* pyridine adsorbed on fluorinated wurtzite ZnO(0001), with 5.6 bridging F per nm², adsorbed without dissociation, 0.92/nm²: r²SCAN+rVV10 (remark: not checked against measurements; the slab has an unscreened polarization field; a bond of the surface opens) adsorption energy, negative when adsorption is favourable -1.57 eV
* Si2Cl6 adsorbed on the clean La2O3(0001) surface of the hexagonal phase, adsorbed without dissociation, 0.83/nm²: RPBE-D3//r²SCAN+rVV10 (remark: not checked against measurements; at best metastable, as a reacted form is lower in r2SCAN+rVV10) adsorption energy, negative when adsorption is favourable -1.51 eV